First-principles data

| Formula | Space group | System | Method | Remark | Result | experiment |
|---|---|---|---|---|---|---|
| arsenic | Imma, No. 74 | - | HSE06+D3(BJ) | - | calculated energy band gap 0.00 eV | As (amorphous): band gap 1.18 eV (300 K) |
| Mg4IrCu | P4/mmm, No. 123 | neutral Mg on the Cu site (Mg_Cu), 24-atom host supercell, chemical potentials taken from the elemental phases | MACE-MPA-0 (machine-learned potential) | - | E_f 0.71 eV | - |
| BeZnTe2(010) | Cm, No. 8 | slab thickness = 4.1 Å | MACE-MPA-0 (machine-learned potential) | - | γ_surf 0.22 J/m² | - |
| Ag2VAsO6 | P-1, No. 2 | - | DD-RSH-CAM | - | calculated largest Eg near the Fermi energy 3.801 eV; calculated E_gap (HOMO-LUMO) 3.801 eV | - |
| indium phosphate(100) | I-4, No. 82 | slab thickness = 7.8 Å | HSE06 hybrid DFT | - | EA 4.35 eV | - |
| Cu4Zn5 | I4/mmm | - | r2SCAN meta-GGA | - | cell volume per atom 12.7 Å^3/atom | - |
| Ni3CuAl2 | P4/mmm, No. 123 | neutral Ni on the Cu site (Ni_Cu), simulation box of 24 atoms | r2SCAN meta-GGA | - | mean outward relaxation of the nearest neighbours around the defect -0.009 Å; max. displacement of host atoms 0.021 Å | - |
| Ga5Al3N6P2 | Cm, No. 8 | - | r2SCAN meta-GGA | - | lattice constant a 12.47 Å; unit cell dimension b 3.331 Å; length of lattice vector c 11.50 Å | - |
| Sr2SCl2 | C2/m, No. 12 | - | r²SCAN+D3(BJ) | - | GH 11.83 GPa; modulus of elasticity (Hill average) 30.02 GPa; νH 0.269 | - |
| SnGeSi2O8 | P-4 | - | DD-r²SCANH | - | calculated largest Eg near the Fermi energy 8.370 eV; calculated E_gap (HOMO-LUMO) 8.370 eV | - |
| BaCaSb(001) | P4/nmm, No. 129 | slab thickness = 17.6 Å | HSE12s | - | work function 2.24 eV | - |
| barium thioaluminate(100) | I422, No. 97 | slab thickness = 3.8 Å | MACE-MPA-0 (machine-learned potential) | - | γ_surf 0.29 J/m² | - |
| Fr2AgAuCl6(100) | I4/mmm, No. 139 | slab thickness = 7.2 Å | r²SCAN+rVV10 | - | EA 4.91 eV | - |
| chalcopyrite CuBS2 | - | Te-for-Cu substitution (Te_Cu), 1-in-8 replacement | r2SCAN meta-GGA | doubtful | total spin magnetic moment of the cell 1 μ_B; maximum local spin moment 0.285 μ_B | - |
| Zn3Al2Sn3N8 | Pm, No. 6 | neutral Al vacancy (V_Al) (site 2 of 2), 32-atom host supercell, chemical potentials taken from the elemental phases | r2SCAN meta-GGA | - | E_f 6.62 eV | - |
| ZrRh5Al4 | - | slab cut parallel to the (101) plane, around 9 Å in thickness, indices relative to the ordered structure's axes | DFT (PBEsol) | - | lattice constant a 2.955 Å; unit cell dimension b 16.21 Å; average nearest-neighbor distance 2.506 Å; separation of the outermost nuclei along the surface normal 8.050 Å | - |
| SrZn2Sb2O8 | P-3, No. 147 | - | MACE-MPA-0 (machine-learned potential) | - | GH 17.58 GPa; modulus of elasticity (Hill average) 48.47 GPa; elastic stiffness coefficient c11 105.5 GPa; elastic stiffness coefficient c12 59.84 GPa; elastic stiffness coefficient c13 44.80 GPa; elastic stiffness coefficient c33 93.20 GPa | - |
| Au3Sb2 | P-3m1, No. 164 | - | HSE06 hybrid DFT | doubtful: it includes the strain energy of another functional's geometry | E_form 0.08 eV/atom | - |
| PdPt2Ge4 | P2/m, No. 10 | - | DFT (PBEsol) | - | average distance between Pt and its 8 nearest neighbours 2.617 Å; average distance between Pd and its 8 nearest neighbours 2.603 Å | - |
| TiWMoAl(110) | F-43m, No. 216 | slab thickness = 6.6 Å | r2SCAN meta-GGA | - | γ_surf 2.37 J/m² | - |
| SnGe2SiSe8 | P2 | - | DFT (PBEsol) | - | bulk modulus 18 GPa | - |
| MgSc6Ir5 | Immm, No. 71 | - | SevenNet-0 (machine-learned potential) | - | E_form -0.95 eV/atom | - |
| Sr4Mg2Bi3P | Cm, No. 8 | - | DFT (PBEsol) | - | electron effective mass m* 0.09 m₀ | - |
| trichromium silicide | Pm-3n, No. 223 | Nb-for-Cr substitution (Nb_Cr), 1-in-24 replacement | HSE06 hybrid DFT | - | substitution energy E_sub -0.55 eV | - |